Computed values

## α-cristobalite SiO2(101) with 4.9 single silanols per nm², reaction O-Fe(iPr-amd)* + H2 → O-FeH* + HiPr-amd (co-reactant's ligand exchange; following O-H* + Fe(iPr-amd)2 → O-Fe(iPr-amd)* + HiPr-amd; the grafted Fe is bonded to one O and one OH of the surface; iPr-amd = N,N'-diisopropylacetamidinato), 1.63 nm² cell
rev-vdW-DF2//r2SCAN+rVV10 results
remark: r2SCAN+rVV10 missed its lab check on barriers; a lower path may exist
activation energy from the adsorbed state: 0.64 eV
ΔE‡ measured from the infinitely separated reactants: 0.57 eV
activation energy of the reverse reaction starting from the adsorbed products: 0.79 eV
maximum uphill energy along the full pathway through desorption, from any state to any later one: 1.57 eV